Computed values

InGaIrO6 in P-31c was studied in r2SCAN meta-GGA, where its mean Bader charge (In) equals 2.05 e, its mean Bader charge (Ga) equals 2.02 e, its mean Bader charge (Ir) equals 2.29 e and its mean Bader charge (O) equals -1.06 e. Within r2SCAN+SOC, Pb2RaO2Te in P2_1/m is found to have a valence spin splitting of 0.00 meV, a valence spin splitting coefficient α of 0.00 eV Å, a conduction spin splitting of 0.00 meV and a conduction spin splitting coefficient α of 0.00 eV Å. GaPt12Fe3 in P4/mmm was studied in r2SCAN meta-GGA, where its mean Bader charge (Fe) equals 1.06 e, its mean Bader charge (Pt) equals -0.35 e and its mean Bader charge (Ga) equals 0.98 e. Within r2SCAN meta-GGA, GeRuTe in P2_1/c is found to have a field gradient Vzz (Ge) of -21.4 ×10²¹ V/m², a field gradient's asymmetry (Ge) of 0.20, a quadrupole coupling size (Ge) of 102 MHz, a highest NQR line (Ge) of 16.9 MHz, a field gradient Vzz (Ru) of 12.6 ×10²¹ V/m² and a field gradient's asymmetry (Ru) of 0.93. CsGaUO2(PO4)2 in P-1 was studied in r2SCAN shifted to the HSE06 gap, where its onset of direct absorption at 1 per μm equals 4.80 eV, its calculated onset above band gap equals 0.19 eV, its onset of direct absorption at 10 per μm equals 5.13 eV, its direct absorption at 589 nm equals 0.00 per μm and its efficiency of an ideal solar cell 0.5 μm thick by direct absorption equals 0.0 %. Within r2SCAN meta-GGA, VK3O4 in I-42m is found to have a bulk modulus of 38 GPa. Within r2SCAN meta-GGA, Ti4La4BaO15 in P3c1 is found to have a bulk modulus of 152 GPa. C21H16Cl2O in P-1 was studied in r2SCAN+rVV10, where its volume equals 10.5 Å³/atom. AgK2RbF4 in Cmcm was studied in r2SCAN meta-GGA, where its volume equals 19.6 Å³/atom. Within r2SCAN meta-GGA, IrRb4F10 in I4/m is found to have a mean Bader basin volume (Rb) of 25.8 Å³, a mean Bader basin volume (Ir) of 10.3 Å³ and a mean Bader basin volume (F) of 15.2 Å³. Ge7Si9 in P1 was studied in r2SCAN meta-GGA, where its electron mass (at 16° from b) equals 0.31 m_e, its electron mass (at 15° from the normal to the bc plane) equals 0.32 m_e and its electron mass (at 6° from the normal to the ab plane) equals 0.35 m_e. Within r2SCAN meta-GGA, LaF3 in Pmmn is found to have an elastic constant (C11) of 243 GPa, an elastic constant (C12) of 108 GPa, an elastic constant (C13) of 85.5 GPa, an elastic constant (C22) of 166 GPa, an elastic constant (C23) of 82.9 GPa and an elastic constant (C33) of 61.1 GPa.